Computed values

rhombohedral MoTe<sub>2</sub>F [R-3m, rhombohedral] was studied in SCAN+rVV10 (remark: doubtful: it includes the strain energy of another functional's geometry), where its formation energy equals -0.4 eV/atom. Within PBEsol, TaMoRu2Si2 [Pmm2] (2 + 2 superlattice) is found to have a density of states within about 0.4 eV of the Fermi level of 0.492 states/eV per atom. Within HSE06, orthorhombic ScCoBC [Pmm2, orthorhombic] (superlattice with a 1 + 1 repeat) is found to have a formation energy of -0.2 eV/atom. Within PET-MAD-S 1.6 (machine-learned potential), monoclinic LaLuV<sub>2</sub>O<sub>8</sub> [P2/c, monoclinic] (superlattice with a 2 + 2 repeat) is found to have a shear modulus (Hill average) of 42.14 GPa, a Young's modulus (Hill average) of 112.6 GPa, a Poisson's ratio (Hill average) of 0.336, a longitudinal speed of sound in a polycrystal of 5.624 km/s, a transverse speed of sound in a polycrystal of 2.794 km/s and an elastic Debye temperature of 387.9 K. orthorhombic Nb<sub>2</sub>V<sub>2</sub>PdIn [Cmmm, orthorhombic] (superlattice with a 1 + 1 repeat) was studied in PET-OMAD-S (machine-learned potential), where its formation energy equals -0.1 eV/atom. Within r2SCAN+rVV10, trigonal GeIBr [P-3m1, trigonal] (superlattice with a 2 + 2 repeat) is found to have a density of 4.797 g/cm³, a mean distance to the nearest neighbour of 2.881 Å, a lattice constant a of 4.119 Å, a lattice constant c of 13.17 Å, a mean distance from I to its 3 nearest neighbours of 2.987 Å and a mean distance from Br to its 3 nearest neighbours of 2.829 Å. CrTi2HfC4 [Cm] was studied in MACE-MPA-0 (machine-learned potential), where its formation energy equals -0.6 eV/atom. Within PBEsol, orthorhombic Ga<sub>4</sub>Se<sub>4</sub>TeS [Pmm2, orthorhombic] (superlattice with a 2 + 2 repeat) is found to have a volume of 28 Å³/atom. Within AM05, trigonal YLuTa<sub>2</sub>N<sub>4</sub> [P-3m1, trigonal] (superlattice with a 3 + 3 repeat) (remark: doubtful: it includes the strain energy of another functional's geometry) is found to have a formation energy of -1.8 eV/atom. monoclinic HfZrAl<sub>3</sub> [Cc, monoclinic] (superlattice with a 2 + 2 repeat) was studied in vdW-DF3-opt1, where its density of states within about 0.4 eV of the Fermi level equals 0.564 states/eV per atom. Within r2SCAN, triclinic ZnSnGePAs [P1, triclinic] is found to have a formation energy of -0.1 eV/atom. Within SCAN+rVV10, cubic MoPt<sub>3</sub> [Pm-3m, cubic] is found to have a density of states within about 0.4 eV of the Fermi level of 0.784 states/eV per atom, a spin polarisation near the Fermi level of 45.11 % and a largest spin moment on one atom of 1.629 μB. hexagonal Mn<sub>6</sub>CoNi [P-6m2, hexagonal] (superlattice with a 2 + 2 repeat) was studied in PBEsol, where its density of states within about 0.4 eV of the Fermi level equals 1.360 states/eV per atom. Mo3W3Si2 [R-3] (2 + 2 superlattice) was studied in PET-OMat-S (machine-learned potential), where its shear modulus (Hill average) equals 144.3 GPa, its Young's modulus (Hill average) equals 365.8 GPa, its Poisson's ratio (Hill average) equals 0.268, its longitudinal speed of sound in a polycrystal equals 6.051 km/s, its transverse speed of sound in a polycrystal equals 3.407 km/s and its elastic Debye temperature equals 458.1 K. orthorhombic MgZnSi [Pmmn, orthorhombic] (superlattice with a 2 + 2 repeat) was studied in HSE06, where its density of states within about 0.4 eV of the Fermi level equals 0.107 states/eV per atom. Hf3Zr3MnInBi [P3] (2 + 2 superlattice) was studied in v2-sregTM, where its calculated band gap equals 0.0 eV.